Cd2Hg2ZnS5 (cadmium mercury zinc sulfide) (#160) was studied in PBEsol, where its elastic modulus C33 equals 106.9 GPa, its elastic modulus C44 equals 16.23 GPa, its VRH Poisson's ratio equals 0.367, its longitudinal sound velocity vl (polycrystalline) equals 3.837 km s⁻¹, its shear sound speed (polycrystalline) equals 1.759 km s⁻¹ and its Debye temperature derived from elastic moduli equals 205.1 K.

Cs2HgBr (cesium mercury bromide) (#63) was studied in PET-MAD-S 1.6 (machine-learned potential), where its ΔEf equals -1.16 eV atom⁻¹.